Simulation summary

witherite (barium carbonate) (#62) by DFT (PBEsol) -> lowest zone-centre optic mode frequency (negative when imaginary) 73.47 1/cm, relative permittivity εr (electronic contribution, averaged over directions) 2.892, direction-averaged n(0) 1.701 [experiment: refractive index = 1.62 (aragonite type, average over the principal directions)]
WMo7 (#10) by PET-OMat-S (machine-learned potential) -> lowest zone-centre optic mode frequency (negative when imaginary) 102.6 1/cm
1T-hafnium(IV) selenide (#164), under biaxial strain of -3% in the (0001) plane by rev-vdW-DF2 -> lowest zone-centre optic mode frequency (negative when imaginary) 95.23 1/cm
Nb2CSi (#26) by PET-OMAD-S (machine-learned potential) -> lowest zone-centre optic mode frequency (negative when imaginary) 41.45 1/cm
Cu2Cl3 (R-3c) by SevenNet-l3i5 (machine-learned potential) -> lowest zone-centre optic mode frequency (negative when imaginary) -45.84 1/cm
BaMg2PAs (#99) by DFT (PBE) -> lowest zone-centre optic mode frequency (negative when imaginary) 74.23 1/cm
RuCoPdSi6 (#156) by PET-OMat-S (machine-learned potential) -> lowest zone-centre optic mode frequency (negative when imaginary) 70.32 1/cm
HfNiSi (F-43m), +1.5% biaxial strain in the (001) plane by DFT (PBEsol) -> lowest zone-centre optic mode frequency (negative when imaginary) 235.7 1/cm
MnFeCo2Ni4 (#25) by MEAM (force field) -> lowest zone-centre optic mode frequency (negative when imaginary) 139.6 1/cm
Fe3IrPtNi (#99) by SevenNet-l3i5 (machine-learned potential) (remark: not the ground state) -> lowest zone-centre optic mode frequency (negative when imaginary) 89.79 1/cm
Ba2YNbO6 (Fm-3m), +0.75% biaxial strain in the (110) plane by DFT (PBE) -> lowest zone-centre optic mode frequency (negative when imaginary) -88.00 1/cm, relative permittivity εr (electronic contribution, averaged over directions) 4.799, direction-averaged n(0) 2.191
WMoSTe3 (#156), -1% [1-100] uniaxial strain by rVV10 -> lowest zone-centre optic mode frequency (negative when imaginary) 22.01 1/cm
TiNbRu4NiAl3 (#38) by PET-OMat-S (machine-learned potential) -> lowest zone-centre optic mode frequency (negative when imaginary) 89.20 1/cm
Mo2CuAl (#123) by DFT (PBE) -> lowest zone-centre optic mode frequency (negative when imaginary) 134.9 1/cm
tetragonal bismuth(III) oxychloride (#129) by PBE+D3(BJ) -> lowest zone-centre optic mode frequency (negative when imaginary) 69.65 1/cm
stannite-type copper cadmium tin selenide, under biaxial strain of -2.4% in the (001) plane by PET-OMAD-S (machine-learned potential) -> lowest zone-centre optic mode frequency (negative when imaginary) 44.55 1/cm
gallium monotelluride (GaTe), two-dimensional structure, ε_biax = +1.6% in plane by DFT (LDA) -> lowest zone-centre optic mode frequency (negative when imaginary) 42.78 1/cm
chromic chloride (CrCl3), two-dimensional structure, keeping the CrBr3 lattice by MACE-MPA-0 (machine-learned potential) -> lowest zone-centre optic mode frequency (negative when imaginary) 91.06 1/cm
Cu2InScO4 (P-3m1) by SevenNet-l3i5 (machine-learned potential) -> lowest zone-centre optic mode frequency (negative when imaginary) 45.09 1/cm
AlB2-type TiB2 (P6/mmm), -3% biaxial strain in the (11-20) plane, other dimensions held by SevenNet-0 (machine-learned potential) -> lowest zone-centre optic mode frequency (negative when imaginary) 392.0 1/cm
H2NbBiO6 (R-3) by SevenNet-l3i5 (machine-learned potential) -> lowest zone-centre optic mode frequency (negative when imaginary) -1503 1/cm
L12 lanthanum tristannide by rev-vdW-DF2 -> lowest zone-centre optic mode frequency (negative when imaginary) 53.08 1/cm
4H-germanium (#194), applied [1-100]–[11-20] shear of +5.4% by DFT (r2SCAN) -> lowest zone-centre optic mode frequency (negative when imaginary) 50.10 1/cm
titanium nitride fluoride (TiNF) (#216), keeping the ZrNF lattice by DFT (PBEsol) -> lowest zone-centre optic mode frequency (negative when imaginary) -169.0 1/cm, relative permittivity εr (electronic contribution, averaged over directions) 11.70, direction-averaged n(0) 3.421, refractive index difference ne − no 0.000
caesium auride (CsAu) (#221), -2.25% [111] uniaxial strain by DFT (LDA) -> lowest zone-centre optic mode frequency (negative when imaginary) 67.11 1/cm
YLiOTe (#156) by DFT (PBE) -> lowest zone-centre optic mode frequency (negative when imaginary) 76.51 1/cm
Cd2SSe (P3m1) by DFT (PBE) -> lowest zone-centre optic mode frequency (negative when imaginary) 35.00 1/cm
PbVO2Se (#123) by PET-OMat-S (machine-learned potential) -> lowest zone-centre optic mode frequency (negative when imaginary) -260.6 1/cm
Fe3GaBi (#166) by PET-OMat-S (machine-learned potential) -> lowest zone-centre optic mode frequency (negative when imaginary) 66.07 1/cm
MgZnO2 (Pmc21), +0.8% uniaxial strain along [100] by DFT (PBEsol) -> lowest zone-centre optic mode frequency (negative when imaginary) 100.5 1/cm
YbSi (#63), +0.8% [100] uniaxial strain by DFT (PBEsol) -> lowest zone-centre optic mode frequency (negative when imaginary) 82.91 1/cm
rocksalt lithium chloride (#225), under biaxial strain of -2% in the (001) plane by r²SCAN+D3(BJ) (remark: doubtful) -> lowest zone-centre optic mode frequency (negative when imaginary) 225.0 1/cm